r2SCAN predicts that a (111) slab of Ta-Fe-Os-Al compound Ta2FeOsAl2 [C2/m, #12] has a workfunction of 4.35 eV.
r2SCAN predicts that a (210) slab of B2 IrSc has a workfunction of 3.58 eV.
r²SCAN+rVV10 predicts that the (10-14) surface of TiVC2 [R-3m] has a workfunction of 4.17 eV.
r²SCAN+rVV10 predicts that a (113) slab of Ti-V-Ga compound TiVGa6 [P4/mmm, #123] has a workfunction of 4.29 eV.
r²SCAN+rVV10 predicts that a (10-10) slab of Ba-Pt compound BaPt [P6_3/mmc, #194] has a workfunction of 1.98 eV.
r2SCAN gives a (110) slab of full-Heusler SnPd2Sc a workfunction of 4.00 eV.
r2SCAN gives a (312) slab of strontium rhodium phosphide SrRh2P4 [I4/mmm, #139] a workfunction of 3.92 eV.
r²SCAN+rVV10 predicts that the (100) surface of BaCuGe [P213] has a workfunction of 2.97 eV.
r2SCAN predicts that a (123) slab of Mo-Ni-Pt compound Mo3NiPt2 [Pmmn, #59] (NM calculation) has a workfunction of 4.75 eV.
r²SCAN+rVV10 predicts that a (301) slab of Pt-Tl compound PtTl2 [I4/mcm, #140] has a workfunction of 3.83 eV.
r2SCAN gives a (100) slab of Ta-Ni compound TaNi [Pmma, #51] a workfunction of 4.77 eV.
r²SCAN+rVV10 gives the (311) surface of Sn2GeN4 [Fd-3m] a workfunction of 6.16 eV.